compound & space group & theory & remark & E_form [eV atom⁻¹] \\
\hline
Hf4MgN2Se & P-6m2, hexagonal & LAK & doubtful: it includes the strain energy of another functional's geometry & -1.09 \\
C4H6 & C2/m, monoclinic & DFT (LDA) & - & 0.09 \\
Pt5Cu2Al7 & Cmmm, orthorhombic & DFT-PBEsol & - & -0.76 \\
C2HgN2Te2 & Cmce, orthorhombic & mBEEF & doubtful: it includes the strain energy of another functional's geometry & 0.60 \\
ScHfSn & P4/nmm & LAK & doubtful: it includes the strain energy of another functional's geometry & -0.41 \\
Ge8Bi2AsP3 & Pm & DFT (LDA) & - & 0.15 \\
LuCuP2 & P4/nmm & DFT-HSE06 & - & -0.93 \\
Zr2Pd2InBi & I-42d & mBEEF & - & -0.81 \\
AgAuAl2O4 & P-6m2 & DFT-r2SCAN & - & -2.18 \\
Ag2InGaS4 & I-42m, tetragonal & PET-MAD-S 1.6+D3(BJ) (machine-learned potential) & - & -0.64 \\
BaRhSeO6 & P312, trigonal & optPBE-vdW & - & -1.44 \\
VWZr2C4 & R-3m, rhombohedral & DFT-PBEsol & - & -0.56 \\
AgRhSe2 & R-3m & DFT-PBEsol & - & -0.18 \\
Na6CdS4 & P63mc, hexagonal & DFT-r2SCAN & - & -1.21 \\
PtPd2Ga & P4/mmm, tetragonal & rMS-RPBEl & - & -0.48 \\
Fe3Al4 & I4/mmm, tetragonal & DFT-PBEsol & - & -0.29 \\
Fe2In & P-3m1, trigonal & DFT-PBEsol & - & 0.20 \\
potassium hexafluorotantalate & R-3m, rhombohedral & r2SCAN+rVV10 & doubtful: it includes the strain energy of another functional's geometry & -3.44 \\
Sc5Bi4Te & I4/mmm, tetragonal & DFT-r2SCAN & - & -0.95 \\
Li2MgSnTe4 & I-4, tetragonal & PET-OMat-S (machine-learned potential) & - & -0.68 \\
ZrPt2In & P42/mmc & DFT-PBEsol & - & -0.71 \\
YLu2NbO7 & Cmcm, orthorhombic & MACE-MPA-0 (machine-learned potential) & - & -3.48 \\
VMoNi4 & Pmmn, orthorhombic & DFT-r2SCAN & - & -0.14 \\
Hg7Se6Te & R3m, rhombohedral & DFT (LDA) & doubtful: it includes the strain energy of another functional's geometry & -0.19 \\
MgGa2Te4 & Aem2 & PET-OMat-S (machine-learned potential) & - & -0.48 \\
MgAl2B6 & P6/mmm & DFT-PBEsol & - & -0.13 \\
CsKPdSi2 & P-6m2 & DFT-r2SCAN & - & -0.05 \\
In2Al2NP3 & P3m1 & LAK & - & -0.34 \\
Sn2NbPbO6 & P4mm, tetragonal & DFT-PBEsol & - & -1.77 \\
Cu2ZnGeTe4 & I-4, tetragonal & vdW-DF & - & -0.15 \\
Pd2AuAl & P4/mmm, tetragonal & RPA@r2SCAN & - & -0.65 \\
Sb6AlN3As4 & R3m & DFT-HSE06 & doubtful: it includes the strain energy of another functional's geometry & 0.35 \\